Computed values

| Formula | Space group | Case | Method | Remark | Result |
|---|---|---|---|---|---|
| AgTl2CrCl6 | C2/m, no. 12 | (010) slab, d_slab = 6.9 Å | HISS | - | calculated band gap 3.54 eV |
| YAu | Cmcm | (100) surface, 5.5 Å film | r²SCAN | - | specific surface energy 1.18 J/m^2 |
| La2AuGe | P4/mmm, no. 123 | neutral Ge monovacancy, periodic cell with 32 atoms | GGA-PBEsol | - | average outward breathing displacement of the defect's nearest neighbours 0.045 Å; maximum atomic displacement in the host lattice 0.144 Å |
| NbMoAg2Al4 | Pmm2, no. 25 | neutral Mo-on-Al antisite defect (site 4 of 4), 32-atom cell, chemical potentials of the pure elements | GGA-PBEsol | - | formation enthalpy 0.50 eV |
| YTaIr2Sb2 | Pmn21, no. 31 | - | LDA | doubtful: it includes the strain energy of another functional's geometry | formation energy per atom -0.68 eV per atom |
| Nb6Ru7 | R-3m | - | GGA-PBEsol | without LO-TO splitting | maximum zone-center phonon frequency (no LO-TO splitting) 292 cm-1 |
| SrSe2 | C2/c, no. 15 | Br-for-Se substitution, 1/16 substitution | r²SCAN | - | cell parameter a 9.705 Å; b 4.747 Å; c 8.969 Å; mean distance between the dopant and the closest atom 3.066 Å; ΔV/V (per-atom volumes) 0.348 % |
| MgAu8Al2 | P-1 | neutral Au vacancy (13-fold site), 33-atom cell, from the pure elements | GGA-PBEsol | - | formation enthalpy 0.71 eV |